Relaxed structures from a DFT study of these cases:
- O on N's site with added H near the interface of Si3N4 on the polar faces of Al0.25Ga0.75N
- O on N's site near the interface of Si3N4 on the polar faces of Al0.25Ga0.75N

They can include metastable forms and reference structures, such as a clean host or a free molecule. Learned potentials proposed many of the starting structures, and made any amorphous part.

A periodic cell (Al20Ga55H21N145OSi50, charge -1), relaxed in HSE06:
292
Lattice="11.4786 0 0 -0.4415 11.4701 0 -0.3003 -0.2072 23.7841" pbc="T T T"
H 7.297 10.348 0.007
N 10.198 1.196 0.469
N 0.038 6.625 0.523
N 9.171 4.4 0.664
N 6.991 1.975 0.79
N 3.83 2.708 0.825
N 0.752 3.514 0.825
N 6.086 5.019 0.754
N 2.121 8.898 0.831
N 10.56 9.677 0.819
N 4.305 11.073 0.765
N 1.635 0.409 0.943
N 3.101 5.796 0.934
N 8.3 7.366 0.906
N 5.234 8.036 0.894
N 7.472 10.425 0.996
Ga 8.741 2.491 1.247
Ga 10.137 7.853 1.325
Al 9.253 10.965 1.321
Ga 6.536 0.273 1.427
Ga 3.359 0.888 1.435
Al 0.406 1.672 1.354
Ga 5.686 3.183 1.395
Ga 10.949 4.859 1.381
Ga 7.83 5.562 1.426
Al 4.76 6.262 1.444
Ga 1.795 7.045 1.355
Al 0.836 10.185 1.419
Ga 2.579 4.091 1.453
Ga 6.977 8.634 1.515
Ga 3.897 9.326 1.49
N 9.229 10.927 3.233
N 0.358 1.747 3.265
N 8.792 2.506 3.251
N 5.658 3.31 3.349
N 10.961 4.827 3.285
N 7.818 5.524 3.34
N 1.745 7.109 3.342
N 10.097 7.827 3.281
N 0.855 10.069 3.323
N 6.526 0.2 3.368
N 3.491 0.947 3.377
N 2.573 4.05 3.396
N 4.824 6.322 3.36
N 6.931 8.617 3.418
N 3.893 9.319 3.41
Ga 1.684 0.439 3.925
Ga 10.1 1.232 3.95
Ga 6.998 2.006 3.936
Al 3.042 5.823 3.92
Ga -0.016 6.583 3.95
Ga 8.298 7.327 3.927
Ga 10.545 9.636 3.936
Ga 3.899 2.747 3.99
Ga 0.801 3.51 3.969
Ga 9.203 4.28 3.954
Al 6.083 5.045 3.97
Al 5.208 8.075 4.007
Al 2.136 8.849 3.994
Ga 7.453 10.427 3.97
Ga 4.343 11.138 4.04
N 6.098 5.028 5.849
N 3.001 5.835 5.841
N 8.277 7.339 5.837
N 1.69 0.45 5.885
N 10.103 1.21 5.894
N 6.991 1.949 5.902
N 3.891 2.74 5.926
N 0.774 3.534 5.917
N 9.254 4.295 5.9
N 0.001 6.526 5.876
N 5.183 8.124 5.883
N 2.162 8.847 5.888
N 10.53 9.607 5.898
N 7.429 10.446 5.915
N 4.371 11.123 5.986
Ga 10.083 7.787 6.37
Al 6.556 0.201 6.543
Ga 8.77 2.487 6.524
Ga 5.666 3.247 6.537
Ga 2.566 4.044 6.527
Al 10.986 4.799 6.546
Ga 7.865 5.547 6.508
Ga 4.773 6.312 6.515
Al 1.721 7.09 6.478
Ga 6.97 8.638 6.491
Al 3.888 9.358 6.531
Ga 3.448 0.955 6.574
Ga 0.388 1.728 6.572
Ga 0.83 10.138 6.582
Ga 9.221 10.898 6.58
O 9.879 7.172 8.092
N 6.553 0.198 8.443
N 11.024 4.745 8.438
N 7.759 5.487 8.434
N 1.707 7.106 8.367
N 6.956 8.617 8.434
N 3.925 9.322 8.418
N 3.446 1.012 8.531
N 0.434 1.694 8.537
N 8.764 2.498 8.457
N 5.624 3.261 8.49
N 2.619 4.009 8.485
N 4.814 6.312 8.473
N 0.906 10.245 8.515
N 9.238 10.922 8.507
Ga 9.204 4.311 9.02
Ga -0.054 6.618 9.034
Ga 8.252 7.296 9.01
Al 5.223 8.089 9.026
Ga 10.102 1.222 9.123
Ga 6.992 1.988 9.091
Al 3.902 2.759 9.107
Ga 0.851 3.501 9.142
Al 6.073 5.005 9.057
Ga 3.003 5.824 9.087
Ga 2.127 8.877 9.12
Ga 7.479 10.4 9.099
Ga 4.321 11.128 9.064
Al 1.741 0.465 9.183
Ga 10.599 9.576 9.309
N 8.348 7.38 10.907
N 5.221 8.093 10.915
N 3.912 2.784 11.009
N 9.193 4.323 10.952
N 6.122 5.005 10.95
N 2.963 5.858 11.037
N -0.017 6.635 10.952
N 4.279 11.053 11.01
N 1.729 0.489 11.117
N 10.074 1.329 11.064
N 7.041 1.985 11.065
N 0.829 3.502 11.14
N 2.176 8.829 11.096
N 7.46 10.423 11.066
Ga 10.968 4.87 11.522
Ga 10.126 7.994 11.531
N 10.598 9.892 11.462
Ga 6.485 0.164 11.591
Al 8.789 2.593 11.577
Ga 5.679 3.239 11.632
Ga 7.866 5.627 11.578
Ga 4.783 6.28 11.554
Ga 7.001 8.606 11.558
Al 3.93 9.268 11.597
Ga 3.509 0.988 11.699
Al 0.363 1.716 11.658
Al 1.662 7.092 11.672
Ga 2.601 4.072 11.779
Ga 9.152 11.075 11.829
Ga 0.961 10.166 11.938
H 0.241 1.538 13.241
H 3.833 1.17 13.305
N 6.097 0.015 13.424
N 8.927 2.951 13.392
N 6.98 8.273 13.446
N 10.795 5.194 13.456
N 8.066 5.765 13.499
N 5.003 6.106 13.456
N 9.983 7.793 13.462
N 1.388 7.17 13.551
N 4.065 8.682 13.559
N 5.568 3.152 13.728
N 2.947 4.28 13.662
N 9 0.038 13.851
H -0.021 4.53 13.875
Si 9.148 4.57 13.927
H 4.27 9.617 13.943
N 1.63 9.851 13.86
H 6.537 3.396 13.956
Si 8.401 7.41 13.988
Si 5.492 7.612 14.036
Si -0.227 6.845 14.094
Si 4.548 4.654 14.21
H 0.445 2.654 14.302
Si 2.392 8.346 14.321
Si 5.559 1.35 14.421
H 9.303 11.005 14.379
Si 6.939 11.218 14.506
Si 8.812 1.744 14.586
N 0.554 3.385 15.018
Si 2.172 3.905 15.124
Si 0.908 10.607 15.131
N 7.222 1.41 15.157
N 1.52 0.811 15.391
N 10.679 10.65 15.542
N 9.202 4.322 15.598
N 3.367 2.742 15.709
N 8.464 7.864 15.704
N 4.643 0.465 15.772
N 10.086 1.845 15.782
N 5.689 7.655 15.752
N 6.578 10.185 15.792
N 4.697 4.837 15.947
N -0.39 6.794 15.859
Si 10.614 3.463 16.024
N 2.809 8.042 16.018
Si -0.106 0.812 16.134
Si 3.019 1.182 16.148
H 9.046 5.116 16.202
N 1.942 5.253 16.256
Si 7.034 8.595 16.279
Si 9.803 7.588 16.737
Si 4.376 7.931 16.748
Si 4.53 3.346 16.838
N 1.286 10.031 16.773
Si 5.258 10.869 16.773
H 6.391 2.043 16.906
Si 0.485 5.758 16.997
Si 3.437 5.397 17.053
Si -0.366 10.205 17.159
Si 2.511 9.158 17.449
N 4.243 9.574 17.387
N 11.062 4.22 17.467
N 5.681 2.357 17.575
H 6.807 6.054 17.69
N 2.586 1.361 17.793
N 10.297 8.917 17.79
N -0.151 0.32 17.865
N 9.398 6.438 17.937
N 6.841 0.123 18.031
N 4.056 6.702 17.953
N 7.08 8.77 18
N 3.494 4.01 18.061
H 2.016 0.63 18.189
N 0.601 6.749 18.437
H 8.75 2.146 18.508
Si 7.929 5.998 18.641
Si 7.363 10.362 18.725
Si 2.67 2.736 18.794
Si 10.059 3.895 18.901
Si 5.904 1.283 19.002
N 9.644 2.213 18.984
N 8.351 4.434 19.192
Si 10.565 6.517 19.22
N 2.111 8.841 19.189
Si 10.359 0.688 19.276
N 8.971 10.674 19.355
Si 10.104 9.298 19.485
Si 6.498 8.127 19.56
Si 4.27 6.28 19.668
N 4.977 -0.06 19.807
N 1.294 3.032 19.82
Si 1.599 7.264 19.785
N 10.927 4.983 19.929
N 3.804 2.3 19.984
N 5.42 4.908 20.026
N 2.559 5.86 20.124
N 7.494 6.862 20.093
N 4.893 7.927 20.119
N 6.392 2.488 20.217
N 9.894 7.775 20.168
N 6.635 9.754 20.164
Si 7.1 4.059 20.286
N 2.136 0.317 20.358
N -0.028 9.888 20.437
Si 1.717 10.061 20.422
Si 1.12 4.659 20.462
Si 3.769 0.735 20.65
Si 4.891 3.369 20.608
Si 4.782 9.743 20.646
Si 1.126 1.599 20.9
H -0.384 10.703 20.95
N 10.987 0.933 20.997
Si 8.687 7.371 21.312
H 0.147 8.219 21.347
N 0.692 7.359 21.397
N 3.14 9.888 21.516
Si 7.26 10.088 21.761
N 8.373 0.272 22.017
N 7.344 4.321 22.024
N 0.768 4.824 22.175
N 9.539 6.024 22.205
N 8.195 8.738 22.168
N 5.53 10.149 22.248
H 7.57 0.816 22.348
N 4.067 0.939 22.327
N 4.505 3.64 22.263
Si 9.811 1.249 22.377
N 1.667 2.295 22.387
N 10.107 3.029 22.374
H 5.463 6.134 22.387
Si -0.174 6.234 22.487
Si 8.954 4.398 22.679
Si 5.759 4.744 22.786
Si 4.052 10.827 22.801
Si 3.42 2.409 22.89
Si 0.367 3.343 22.889
H 1.89 8.689 23.596
H 10.212 9.456 23.581
H 7.952 7.319 23.68
H 4.952 7.877 23.659

A periodic cell (Al20Ga55H21N145OSi50, charge -1), relaxed in HSE06:
292
Lattice="11.4786 0 0 -0.4415 11.4701 0 -0.3003 -0.2072 23.7841" pbc="T T T"
H 7.285 10.322 0.011
N 10.2 1.198 0.464
N 0.04 6.629 0.524
N 9.173 4.405 0.668
N 6.992 1.977 0.783
N 3.834 2.712 0.822
N 0.753 3.521 0.827
N 6.093 5.021 0.759
N 2.126 8.897 0.831
N 10.564 9.677 0.814
N 4.306 11.075 0.761
N 1.638 0.412 0.936
N 3.106 5.804 0.934
N 8.307 7.367 0.911
N 5.245 8.038 0.899
N 7.47 10.42 0.997
Ga 8.741 2.495 1.24
Al 0.409 1.674 1.347
Ga 10.142 7.855 1.328
Al 9.253 10.965 1.311
Ga 6.537 0.275 1.42
Ga 3.363 0.891 1.429
Ga 5.69 3.185 1.396
Ga 2.586 4.095 1.446
Ga 10.951 4.87 1.383
Ga 7.835 5.568 1.439
Al 4.765 6.265 1.444
Ga 1.794 7.046 1.359
Al 0.84 10.187 1.412
Ga 6.988 8.628 1.532
Ga 3.904 9.328 1.484
N 8.792 2.511 3.24
N 9.229 10.931 3.222
N 0.361 1.755 3.255
N 10.961 4.845 3.291
N 1.738 7.104 3.349
N 10.102 7.834 3.285
N 0.863 10.069 3.314
N 6.524 0.206 3.361
N 3.496 0.952 3.368
N 5.664 3.315 3.351
N 2.586 4.054 3.387
N 7.826 5.539 3.359
N 4.829 6.325 3.362
N 6.948 8.607 3.435
N 3.904 9.32 3.403
Ga 1.689 0.443 3.911
Ga 10.101 1.238 3.933
Ga 7.002 2.008 3.936
Ga 0.81 3.525 3.943
Ga 9.205 4.278 3.949
Al 3.046 5.825 3.917
Ga 10.549 9.643 3.926
Ga 3.904 2.748 3.99
Al 6.088 5.049 3.971
Ga -0.026 6.601 3.976
Ga 8.326 7.335 3.966
Al 5.216 8.076 4.007
Al 2.147 8.846 3.98
Ga 7.45 10.431 3.96
Ga 4.343 11.143 4.038
N 3.008 5.84 5.838
N 1.692 0.456 5.867
N 10.103 1.218 5.871
N 6.995 1.953 5.903
N 3.895 2.741 5.928
N 0.785 3.568 5.881
N 9.256 4.29 5.896
N 6.106 5.035 5.854
N -0.023 6.556 5.927
N 8.328 7.349 5.903
N 5.197 8.126 5.883
N 2.184 8.833 5.865
N 10.536 9.629 5.878
N 7.41 10.449 5.896
N 4.362 11.13 5.985
Al 6.546 0.208 6.539
Ga 0.393 1.758 6.524
Ga 8.779 2.477 6.533
Ga 5.67 3.248 6.539
Ga 2.575 4.05 6.52
Al 10.987 4.798 6.514
Ga 7.874 5.541 6.494
Ga 4.779 6.32 6.513
Al 1.734 7.094 6.479
Ga 10.109 7.852 6.474
Ga 6.976 8.648 6.498
Al 3.897 9.361 6.524
Ga 0.846 10.128 6.539
Ga 9.207 10.904 6.543
Ga 3.433 0.958 6.588
N 6.518 0.217 8.44
N 0.454 1.816 8.448
N 10.99 4.807 8.408
N 7.823 5.532 8.427
N 1.726 7.091 8.372
O 10.046 7.697 8.37
N 6.957 8.608 8.441
N 3.952 9.325 8.415
N 9.137 10.903 8.446
N 3.4 1.014 8.55
N 8.785 2.487 8.471
N 5.64 3.278 8.493
N 2.642 4.032 8.48
N 4.835 6.321 8.471
N 0.953 10.158 8.453
Ga 9.206 4.293 9.029
Al 6.104 5.026 9.049
Ga -0.014 6.581 9.021
Ga 8.276 7.329 9.012
Al 5.235 8.092 9.032
Ga 7.002 1.99 9.097
Al 3.903 2.76 9.109
Ga 0.864 3.556 9.111
Ga 3.036 5.825 9.091
Ga 2.172 8.858 9.107
Ga 7.424 10.407 9.084
Ga 4.291 11.145 9.066
Al 1.637 0.476 9.2
Ga 10.178 1.214 9.157
Ga 10.751 10.404 9.501
N 6.134 5.028 10.94
N -0.026 6.666 10.933
N 8.362 7.4 10.907
N 5.223 8.099 10.921
N 3.92 2.793 11.018
N 9.19 4.336 10.957
N 2.963 5.859 11.039
N 4.281 11.06 11.015
N 10.024 1.352 11.123
N 7.027 1.995 11.071
N 0.82 3.513 11.117
N 2.184 8.825 11.09
N 7.451 10.421 11.053
N 1.747 0.488 11.195
N 10.56 9.772 11.403
Ga 10.966 4.876 11.521
Ga 6.487 0.168 11.593
Al 8.758 2.613 11.603
Ga 5.685 3.264 11.646
Ga 7.866 5.641 11.58
Ga 4.783 6.288 11.559
Ga 10.103 7.927 11.617
Ga 6.997 8.616 11.569
Al 3.935 9.279 11.607
Ga 3.526 0.997 11.703
Al 0.341 1.713 11.655
Al 1.667 7.095 11.673
Ga 2.597 4.07 11.782
Ga 9.122 11.073 11.835
Ga 0.968 10.146 11.939
H 0.217 1.565 13.244
N 6.094 -0.047 13.415
H 4.032 1.262 13.41
N 8.904 2.969 13.411
N 10.796 5.197 13.454
N 8.066 5.775 13.498
N 4.993 6.121 13.457
N 9.983 7.789 13.513
N 6.98 8.274 13.454
N 1.386 7.164 13.551
N 4.057 8.692 13.565
N 5.589 3.198 13.708
N 2.948 4.276 13.663
N 8.996 0.025 13.849
H -0.023 4.526 13.87
Si 9.142 4.579 13.939
H 4.266 9.628 13.946
N 1.599 9.839 13.857
H 6.552 3.425 13.962
Si 8.389 7.408 14.016
Si 5.485 7.622 14.042
Si -0.218 6.834 14.121
Si 4.558 4.656 14.204
H 0.438 2.656 14.302
Si 2.388 8.345 14.326
Si 5.464 1.312 14.352
H 9.294 11.005 14.395
Si 6.923 11.216 14.509
Si 8.782 1.745 14.586
N 0.551 3.386 15.019
N 7.186 1.402 15.124
Si 2.174 3.898 15.126
Si 0.9 10.607 15.135
N 1.512 0.811 15.391
N 10.671 10.65 15.545
N 9.209 4.345 15.608
N 3.367 2.73 15.708
N 8.458 7.857 15.723
N 4.622 0.43 15.78
N 10.07 1.848 15.778
N 5.684 7.655 15.757
N 6.575 10.183 15.802
N 4.696 4.831 15.944
N -0.385 6.789 15.876
Si 10.61 3.463 16.026
N 2.804 8.045 16.019
Si -0.119 0.816 16.131
Si 3.015 1.17 16.156
H 9.067 5.136 16.218
N 1.944 5.248 16.26
Si 7.027 8.595 16.292
Si 4.532 3.337 16.831
Si 9.804 7.587 16.75
Si 4.37 7.927 16.754
N 1.282 10.032 16.774
Si 5.249 10.863 16.778
H 6.372 2.014 16.881
Si 0.489 5.748 17.01
Si 3.441 5.389 17.053
Si -0.37 10.209 17.163
N 4.242 9.563 17.402
N 11.063 4.213 17.473
Si 2.508 9.159 17.454
N 5.681 2.342 17.565
H 6.808 6.056 17.696
N 2.576 1.359 17.798
N 10.299 8.917 17.797
N -0.159 0.323 17.864
N 9.4 6.437 17.946
N 6.842 0.119 18.034
N 4.053 6.696 17.954
N 7.08 8.766 18.01
N 3.501 4.002 18.059
H 2.002 0.633 18.194
N 0.602 6.744 18.445
H 8.745 2.147 18.511
Si 7.929 5.999 18.649
Si 7.362 10.36 18.729
Si 2.669 2.736 18.795
Si 10.058 3.893 18.907
Si 5.907 1.281 18.997
N 9.639 2.213 18.989
N 8.352 4.435 19.197
Si 10.566 6.516 19.229
N 2.106 8.841 19.193
Si 10.354 0.688 19.28
N 8.97 10.673 19.36
Si 10.104 9.299 19.493
Si 6.496 8.125 19.568
Si 4.27 6.279 19.671
N 4.976 -0.059 19.807
N 1.292 3.033 19.822
Si 1.6 7.263 19.79
N 10.926 4.981 19.935
N 3.799 2.303 19.988
N 5.421 4.909 20.027
N 2.56 5.859 20.128
N 7.494 6.862 20.102
N 4.891 7.925 20.123
N 6.389 2.489 20.213
N 9.894 7.776 20.173
N 6.634 9.754 20.169
Si 7.1 4.057 20.288
N 2.135 0.318 20.361
N -0.029 9.89 20.444
Si 1.716 10.062 20.426
Si 1.121 4.659 20.466
Si 3.768 0.737 20.649
Si 4.89 3.37 20.607
Si 4.781 9.745 20.647
Si 1.126 1.601 20.902
N 10.987 0.935 20.998
H -0.385 10.706 20.956
Si 8.688 7.374 21.318
N 0.693 7.361 21.401
H 0.149 8.221 21.35
N 3.14 9.888 21.517
Si 7.259 10.092 21.764
N 8.372 0.276 22.017
N 7.346 4.319 22.027
N 0.769 4.827 22.178
N 9.54 6.027 22.209
N 8.196 8.742 22.172
N 5.53 10.151 22.25
H 7.569 0.82 22.35
N 4.067 0.94 22.326
N 4.509 3.643 22.264
Si 9.81 1.252 22.376
N 1.667 2.298 22.388
N 10.107 3.032 22.376
H 5.468 6.135 22.39
Si -0.172 6.236 22.49
Si 8.955 4.401 22.682
Si 5.764 4.744 22.79
Si 4.051 10.829 22.8
Si 3.422 2.411 22.888
Si 0.367 3.347 22.891
H 1.896 8.68 23.595
H 10.213 9.451 23.577
H 7.954 7.319 23.686
H 4.973 7.879 23.664

A periodic cell (Al20Ga55H21N145OSi50, net moment 1 μB), relaxed in HSE06:
292
Lattice="11.4786 0 0 -0.4415 11.4701 0 -0.3003 -0.2072 23.7841" pbc="T T T"
H 7.3 10.321 0.014
N 10.197 1.193 0.47
N 0.037 6.623 0.529
N 9.172 4.398 0.669
N 6.99 1.971 0.796
N 3.83 2.706 0.827
N 0.751 3.512 0.829
N 6.086 5.017 0.757
N 2.121 8.893 0.838
N 10.561 9.672 0.824
N 4.304 11.069 0.766
N 8.302 7.364 0.914
N 5.239 8.034 0.904
N 1.635 0.406 0.952
N 3.099 5.796 0.951
N 7.472 10.416 1.002
Ga 8.742 2.487 1.238
Ga 10.138 7.848 1.327
Al 9.252 10.961 1.317
Ga 6.536 0.266 1.42
Ga 3.361 0.885 1.431
Al 0.405 1.669 1.351
Ga 5.685 3.181 1.39
Ga 10.949 4.859 1.382
Ga 7.83 5.561 1.429
Al 4.762 6.26 1.445
Ga 1.79 7.043 1.36
Al 0.836 10.18 1.419
Ga 2.578 4.086 1.451
Ga 6.981 8.627 1.529
Ga 3.898 9.323 1.489
N 8.792 2.5 3.249
N 9.229 10.923 3.236
N 0.356 1.742 3.267
N 5.658 3.307 3.349
N 10.962 4.826 3.293
N 10.098 7.824 3.291
N 0.856 10.064 3.328
N 6.526 0.193 3.368
N 3.491 0.943 3.378
N 2.573 4.044 3.397
N 7.82 5.526 3.35
N 4.825 6.319 3.366
N 1.737 7.104 3.357
N 6.939 8.607 3.436
N 3.893 9.313 3.414
Ga 1.685 0.435 3.915
Ga 10.099 1.228 3.942
Ga 6.997 2.001 3.924
Ga 9.201 4.271 3.941
Al 3.042 5.818 3.911
Ga 8.309 7.323 3.943
Ga 10.545 9.633 3.929
Ga 3.901 2.743 3.983
Ga 0.803 3.505 3.958
Al 6.083 5.04 3.964
Ga -0.023 6.582 3.96
Al 5.21 8.07 4.006
Al 2.136 8.845 3.993
Ga 7.453 10.424 3.967
Ga 4.344 11.133 4.033
N 6.098 5.025 5.849
N 2.998 5.832 5.84
N 1.691 0.443 5.887
N 10.101 1.204 5.895
N 6.988 1.944 5.897
N 3.892 2.736 5.924
N 0.776 3.524 5.912
N 9.251 4.284 5.893
N -0.017 6.524 5.907
N 8.301 7.333 5.875
N 5.186 8.12 5.887
N 2.16 8.842 5.894
N 10.531 9.609 5.896
N 7.429 10.442 5.92
N 4.371 11.118 5.984
Ga 10.093 7.8 6.402
Al 6.552 0.199 6.534
Ga 8.764 2.478 6.51
Ga 5.665 3.242 6.528
Ga 2.569 4.039 6.516
Al 10.984 4.776 6.516
Ga 7.863 5.532 6.485
Ga 4.772 6.309 6.508
Al 1.723 7.084 6.476
Ga 6.969 8.636 6.49
Al 3.889 9.356 6.524
Ga 3.451 0.951 6.563
Ga 0.387 1.721 6.559
Ga 0.828 10.132 6.561
Ga 9.218 10.894 6.561
O 9.996 7.549 8.269
N 6.55 0.2 8.438
N 8.758 2.493 8.45
N 10.999 4.757 8.413
N 7.799 5.513 8.421
N 1.711 7.1 8.369
N 6.954 8.619 8.437
N 3.919 9.322 8.414
N 3.439 1.004 8.524
N 0.425 1.693 8.53
N 5.63 3.269 8.485
N 2.614 4.007 8.478
N 4.823 6.311 8.469
N 0.87 10.217 8.522
N 9.232 10.909 8.508
Ga 9.197 4.298 9.023
Al 6.09 5.013 9.049
Ga -0.019 6.552 9.022
Ga 8.247 7.305 9.009
Al 5.219 8.088 9.024
Ga 10.092 1.236 9.118
Ga 6.983 1.988 9.091
Al 3.902 2.758 9.101
Ga 0.85 3.5 9.133
Ga 3.018 5.815 9.085
Ga 2.14 8.865 9.122
Ga 7.454 10.402 9.101
Ga 4.319 11.127 9.064
Al 1.74 0.467 9.175
Ga 10.604 9.746 9.332
N 9.195 4.322 10.947
N 6.129 5.007 10.941
N -0.025 6.651 10.931
N 8.357 7.389 10.901
N 5.22 8.09 10.911
N 3.909 2.78 11.001
N 2.962 5.854 11.032
N 4.274 11.052 11.006
N 1.71 0.476 11.099
N 10.069 1.318 11.059
N 7.039 1.986 11.061
N 0.823 3.506 11.127
N 2.178 8.824 11.089
N 7.448 10.422 11.064
N 10.582 9.852 11.375
Ga 10.966 4.872 11.524
Ga 6.473 0.17 11.595
Al 8.786 2.591 11.578
Ga 5.674 3.237 11.63
Ga 7.866 5.627 11.579
Ga 4.784 6.277 11.554
Ga 10.114 7.958 11.577
Ga 6.994 8.605 11.561
Al 3.932 9.268 11.6
Ga 3.494 0.983 11.702
Al 0.358 1.716 11.651
Al 1.665 7.088 11.671
Ga 2.604 4.068 11.78
Ga 9.131 11.07 11.83
Ga 0.968 10.154 11.929
H 0.242 1.525 13.23
H 3.756 1.145 13.291
N 6.098 0.031 13.428
N 8.935 2.952 13.387
N 10.798 5.2 13.45
N 6.979 8.271 13.443
N 8.074 5.769 13.492
N 5.008 6.104 13.452
N 1.386 7.169 13.543
N 9.985 7.803 13.478
N 4.062 8.685 13.554
N 5.569 3.148 13.729
N 2.947 4.284 13.657
N 9.011 0.028 13.839
N 1.608 9.846 13.843
H 6.538 3.399 13.95
H -0.018 4.534 13.872
Si 9.152 4.57 13.928
H 4.266 9.618 13.945
Si 8.396 7.411 13.999
Si 5.49 7.613 14.038
Si -0.221 6.844 14.107
Si 4.548 4.655 14.213
H 0.449 2.652 14.305
Si 2.389 8.347 14.319
Si 5.589 1.359 14.447
H 9.31 11.002 14.383
Si 6.946 11.214 14.504
Si 8.827 1.745 14.583
N 0.554 3.393 15.009
Si 2.173 3.909 15.123
Si 0.904 10.609 15.126
N 7.244 1.407 15.161
N 1.523 0.812 15.386
N 10.677 10.654 15.536
N 9.206 4.323 15.595
N 3.369 2.747 15.704
N 5.687 7.658 15.75
N 8.462 7.861 15.707
N 4.652 0.475 15.771
N 10.097 1.846 15.775
N 6.581 10.185 15.789
N 4.696 4.84 15.946
N -0.391 6.793 15.862
Si 10.618 3.465 16.025
N 2.807 8.045 16.01
Si -0.101 0.813 16.138
Si 3.022 1.187 16.145
H 9.041 5.11 16.205
N 1.942 5.257 16.252
Si 7.032 8.595 16.285
Si 9.802 7.586 16.744
Si 4.373 7.932 16.746
Si 4.53 3.35 16.841
N 1.283 10.027 16.761
Si 5.261 10.871 16.777
H 6.404 2.057 16.921
Si 0.486 5.756 17.002
Si 3.434 5.4 17.054
Si -0.369 10.203 17.156
Si 2.508 9.16 17.449
N 4.24 9.578 17.379
N 11.065 4.22 17.467
N 5.682 2.363 17.579
H 6.808 6.053 17.692
N 2.588 1.364 17.789
N 10.295 8.917 17.788
N -0.149 0.319 17.863
N 9.398 6.435 17.939
N 6.839 0.125 18.031
N 4.052 6.706 17.951
N 7.078 8.772 18.002
N 3.491 4.012 18.059
H 2.026 0.629 18.189
N 0.6 6.75 18.437
H 8.741 2.148 18.528
Si 7.928 5.997 18.645
Si 7.363 10.364 18.728
Si 2.671 2.737 18.796
Si 10.06 3.894 18.904
Si 5.9 1.284 19.007
N 9.648 2.213 18.98
N 8.353 4.434 19.196
Si 10.565 6.517 19.224
N 2.109 8.844 19.186
Si 10.359 0.687 19.276
N 8.972 10.675 19.352
Si 10.103 9.299 19.487
Si 6.497 8.127 19.564
Si 4.269 6.281 19.669
N 4.977 -0.062 19.808
N 1.297 3.033 19.823
Si 1.599 7.266 19.785
N 10.929 4.983 19.93
N 3.811 2.297 19.979
N 5.419 4.908 20.027
N 2.559 5.862 20.124
N 7.493 6.862 20.096
N 4.891 7.928 20.118
N 6.394 2.487 20.221
N 9.892 7.776 20.169
N 6.636 9.754 20.166
Si 7.101 4.058 20.289
N 2.136 0.318 20.355
N -0.029 9.889 20.436
Si 1.716 10.062 20.421
Si 1.122 4.66 20.465
Si 3.768 0.733 20.65
Si 4.892 3.369 20.61
Si 4.78 9.742 20.648
Si 1.126 1.599 20.901
N 10.987 0.933 20.996
H -0.385 10.703 20.951
Si 8.687 7.372 21.316
H 0.145 8.219 21.348
N 0.691 7.36 21.398
N 3.138 9.888 21.516
Si 7.258 10.088 21.764
N 8.372 0.272 22.016
N 7.343 4.322 22.029
N 0.769 4.824 22.179
N 9.539 6.025 22.209
N 8.194 8.738 22.174
H 7.566 0.822 22.33
N 4.065 0.937 22.328
N 4.504 3.64 22.265
N 5.529 10.148 22.25
Si 9.81 1.249 22.373
N 1.665 2.293 22.39
N 10.106 3.028 22.378
H 5.459 6.136 22.392
Si -0.173 6.233 22.487
Si 8.954 4.399 22.681
Si 5.758 4.745 22.787
Si 4.049 10.825 22.8
Si 3.418 2.408 22.89
Si 0.366 3.343 22.89
H 1.889 8.68 23.602
H 10.212 9.449 23.586
H 7.952 7.321 23.688
H 4.964 7.878 23.669
